RuPd4AlI2 [I4/mmm], sheet, 1 layer by DFT (PBE) (remark: doubtful: it includes the strain energy of another functional's geometry) → formation energy from the elements -0.3 eV atom⁻¹
SrCa2PbO [P4/mmm] by MACE-MPA-0 (machine-learned potential) → formation energy from the elements -1.6 eV atom⁻¹
ZnHgSeTe [R3m, #160] by PET-OMAD-S (machine-learned potential) → formation energy from the elements -0.3 eV atom⁻¹
ZnScAlO₄ [Imma, #74] by DFT (PBEsol) → formation energy from the elements -2.8 eV atom⁻¹